Simulation summary

Calculations on monoclinic NiZr2P in P21/m, #11 (r2SCAN structure, axes b < a < c) with r2SCAN + spin-orbit coupling yield a resistivity times electron mean free path (same λ for all states, from the directional mean of the conductivity) of 18.2 ×10⁻¹⁶ Ω m².

With optB88-vdW//rev-vdW-DF2, we obtain for the elementary step COH* → OH* + C* on Al-terminated θ-phase CuAl2(001) (remark: not checked against measurements) a reaction energy with each species adsorbed separately of -1.66 eV.

With r2SCAN+rVV10, we obtain for the reaction Si-OH + H2O → Si-OH + H2O of one molecule with one Si-OH bond in amorphous SiO2 with one OH group to six Si (modelled as Si36O75H6) (mean over 3 typical bonds) (remark: this method missed its lab check on reaction energies; the glass is a bond-switching model; an exchange, so it measures only a rearrangement of the glass) an overall reaction energy from the separated molecule and glass to the reacted glass and gaseous by-product (negative if exothermic) of 0.00 eV.

Calculations on diffusion of magnesium-site nickel via magnesium vacancies in cubic magnesium monoxide in Fm-3m, #225 (path: the lowest for long-range travel, charge -2) with r2SCAN (remark: not checked against measurements) yield a barrier height for migration of 2.05 eV.

Calculations on an In atom (bonded to 6 O at 2.04 to 2.40 Å) in a-InGaZnO4 (cooling rate 3 K/ps) (defect-free, quenched sample 1) with LAK on r2SCAN geometries (remark: such values missed their lab check, which had only other elements; a learned potential made the glass; the sign means little, as η is near 1) yield a ¹¹⁵In nuclear quadrupole coupling constant (C_Q) of 212 MHz.

Calculations on the gas-phase reaction Hf(NHEt)(NMe2)3 → HfH(NMe2)3 + HN=CHMe with CCSD(T)//PBE0-D3(BJ) (remark: not checked against measurements) yield a molar enthalpy of reaction, Δ_rH_m, at 298 K of 182.4 kJ mol⁻¹.

With transition-state theory on r2SCAN+rVV10, we obtain for the reaction Si-C + HF → Si-F + H-C of one molecule with one Si-C bond in amorphous SiC:H with a hydrogen content of 42 at.% (simulation cell Si40C44H60) (at one 1.92 Å bond picked as typical, with the attacked Si bonded to 4 C, and the leaving C to 2 H and 2 Si at angles of 103°, 109° and 120° to the bond) (remark: not checked against measurements; the glass is a bond-switching model; the highest of 2 saddles; no tunnelling or back reaction) a pre-exponential factor including the ZPE term at 900 °C (log10 of the value in s⁻¹) of 13.2.

Calculations on the etch step (*Ge)2(*GeH)GeF + HCl(g) → (*Ge)2GeClF + *GeH2 (HCl breaking the Ge-Ge dimer bond) on Ge(100)-(2×1), with one H on each dimer atom (1.28 nm² cell) with rev-vdW-DF2//r2SCAN+rVV10 (remark: r2SCAN+rVV10 missed its lab check on barriers) yield an intrinsic activation barrier (referenced to the adsorbed reactants) of 1.24 eV, a transition-state energy relative to the separated reactants of 0.91 eV and a backward barrier of 1.61 eV.

Calculations on the reaction [Au(H2O)4]³⁺ + Br⁻ ⇌ [AuBr(H2O)3]²⁺ + H2O in aqueous solution with ωB97M-V/SMD//B3LYP-D4 with no outer waters (remark: this method missed its lab check; the method's mean absolute error on like measurements is 8.1 log units) yield a binding constant expressed as log10 K at 25 °C of 26.8 and a ΔG° of reaction at 25 °C of -152.8 kJ mol⁻¹.

Calculations on an O atom (of a hydroxyl; neighbours In at 2.13 Å (which has 6 O), In at 2.15 Å (4 O), In at 2.31 Å (5 O); H at 0.992 Å; 0.99 Å from the defect) at interstitial H (charge -1; as a hydroxyl; nearest metals Ga at 2.4 Å, In at 2.4 Å, In at 2.7 Å, Ga at 2.9 Å and In at 2.9 Å) in non-crystalline In–Ga–Zn oxide with [In]:[Ga]:[Zn] = 5:1:3 with HSE06 ΔSCF on r2SCAN geometries (remark: a learned potential made the glass; the structure isn't a minimum in HSE06; metals trap two of the electrons, and in HSE06 such forms are almost never as stable as charge +1; includes a lasting rearrangement of the glass; without the cell's charged background, about 0.2 eV higher per unit of positive charge) yield a XPS chemical shift ΔE_b of the O 1s level relative to its mean in the defect-free film of 1.60 eV.

With RPBE//rev-vdW-DF2, we obtain for MoO2F(a) → MoOF(a) + O(a) on the Mo(110) facet (remark: this method puts whole depositions too far uphill) a reaction energy with each species adsorbed separately of -0.49 eV.

Calculations on a titanium interstitial defect in monoclinic hafnium dioxide (charge +3, spin 1/2, about C1 symmetry, nucleus: Hf with 7 O at 1.99 to 2.34 Å and 1 Ti at 2.57 Å, 2.57 Å from the atom with the most spin) with PBEsol on HSE06 geometries (remark: hardly checked against measurements for such a metal; the isotropic part lacks core polarization) yield an isotropic hyperfine coupling constant of ¹⁷⁷Hf of 3.96 MHz and a dipolar ¹⁷⁷Hf hyperfine coupling constant T (A∥ = a_iso + 2T) of 5.73 MHz.

With RPBE, we obtain for the (43-73)-twin boundary in A3-structured Ru (remark: not checked against measurements; a lower structure may exist; may depend on the cell's size) a separation work of 4.32 J/m².

Calculations on substitutional gold on the zirconium site in baddeleyite (zirconium oxide) with HSE06 (remark: spin-orbit coupling matters here, and is left out; less sure for a partly filled d or f shell; a charge may not be stable; the host's gap may be too narrow) yield a (-/2-) level relative to the valence band maximum of 3.30 eV, a (-/2-) level's depth below the conduction band minimum of 1.96 eV, a (2-/3-) level relative to the valence band maximum of 3.39 eV and a (2-/3-) level's depth below the conduction band minimum of 1.88 eV.

With PBEsol on HSE06 geometries, we obtain for a vacancy–oxygen defect pair (Vac_Si–O_i) in 4H-carborundum in P63mc, #186 (4H polytype, charge +1, spin 1/2, on the hexagonal site of Si, about Cs symmetry, nucleus: Si with 4 C at 1.88 to 1.89 Å, 4.59 Å from the atom with the most spin) (remark: a lower, rearranged state exists; the isotropic part lacks core polarization) a ²⁹Si a_iso of -5.74 MHz and an anisotropic ²⁹Si hyperfine constant b (A∥ = a + 2b) of -1.38 MHz.

With LAK with a full core hole on r2SCAN geometries, we obtain for an O atom (neighbours Ga at 1.90 Å (which has 4 O), In at 2.15 Å (6 O), In at 2.25 Å (5 O)) in non-crystalline In–Ga–Zn oxide with [In]:[Ga]:[Zn] = 1:2:1 (defect-free, quenched sample 3, 1 eV broadening, energy scale calibrated to ZnO's measured peak) (remark: such values missed their lab check; a learned potential made the glass) an O K-edge XANES onset energy at σ = 0.25 Mb of 531.76 eV, an O K-edge XAS centroid (528–548 eV) of 538.13 eV, a position of the 1st of 2 absorption peaks at the O K edge of 533.5 eV and an O K-edge NEXAFS peak energy (2nd peak out of 2) of 538.4 eV.